{"formula": "Co3PtNi2", "sg": "C2/m", "xc": "LDA", "magnetic moment per atom [μ_B/atom]": 1.11}
{"formula": "Co3IrGa4", "sg": "Pmmm", "xc": "PBEsol", "magnetic moment per atom [μ_B/atom]": 0.05}
{"formula": "Co2Pt2Cu (010) surface", "sg": "Imm2", "case": "film 3.6 angstroms in thickness", "xc": "HISS", "magnetic moment per atom [μ_B/atom]": 1.00}
{"formula": "PdNi4 (100) surface", "sg": "I4/mmm", "case": "film 8.9 angstroms in thickness", "xc": "r²SCAN", "magnetic moment per atom [μ_B/atom]": 0.71}
{"formula": "Fe5Ni", "case": "(010) slab, slab thickness ca. 15 Å, Miller indices {110} referred to the underlying cubic lattice", "xc": "PBEsol", "remark": "not the ground state; doubtful", "magnetic moment per atom [μ_B/atom]": 0.63}
{"formula": "SrPt2CuSi2", "case": "(10-10) film, about 11 Å thick (on the ordered crystal's own axes), with Co for the outermost Pt", "xc": "r²SCAN", "magnetic moment per atom [μ_B/atom]": 0.18}
{"formula": "FeCo5Al6 (010) surface", "sg": "Cmmm", "case": "film 6.0 angstroms in thickness", "xc": "PBEsol+SOC", "magnetic moment per atom [μ_B/atom]": 0.25}
{"formula": "HfVSn2O8", "sg": "Immm", "xc": "PBEsol+U", "magnetic moment per atom [μ_B/atom]": 0.08}